Calculated properties

AlGaSb2(001) with a scandium overlayer was studied in DFT (r2SCAN), where its interfacial energy per unit area (γ_int) equals -1.61 J m⁻².
P-3m1 La2O3(0001) on Cmcm KCuO2(010) was studied in r2SCAN+rVV10 with HSE06 band edges, where its valence band offset of La2O3 with respect to KCuO2 equals -0.0164 eV and its conduction band offset of La2O3 with respect to KCuO2 equals 2.31 eV.